{"formula": "CO2", "sg": "P42/mnm, No. 136", "xc": "TM", "mean electron effective mass [electron masses]": 0.70}